DFT results

crystal & space group & theory & shear modulus (Hill average) [GPa] & Young's modulus (Hill average) [GPa] & energy of mixing from PbSe and PbTe in the Fm-3m structure [meV/atom] & Poisson's ratio (Hill average) & longitudinal speed of sound in a polycrystal [km/s] & transverse speed of sound in a polycrystal [km/s] \\
\hline
Pb4TeSe3 & Pm-3m, no. 221 & GFN1-xTB (tight binding) & 49.24 & 126.5 & 33.24 & 0.284 & 4.233 & 2.325 \\